r²SCAN predicts that C_i near the SiO2/4H-SiC(1-100) interface (1.0 Å into the amorphous SiO2 from interface 2, bonded to 1 C + 1 O at charge +2, bonded to 1 C + 1 O + 1 Si at charge -2) (remark: one site in one model; includes a wider rearrangement of the stack; the defect moves or rebonds away from this site; not converged with the cell's size; the same calculation in HSE06 missed its lab check) has a spacing of the (q/q−1) and (q+1/q) charge transition levels, U_eff = ε(q/q−1) − ε(q+1/q), at q = +1 of -0.31 eV, a spacing of the (q/q−1) and (q+1/q) charge transition levels, U_eff = ε(q/q−1) − ε(q+1/q), at q = 0 of 3.78 eV and a spacing of the (q/q−1) and (q+1/q) charge transition levels, U_eff = ε(q/q−1) − ε(q+1/q), at q = -1 of -0.06 eV.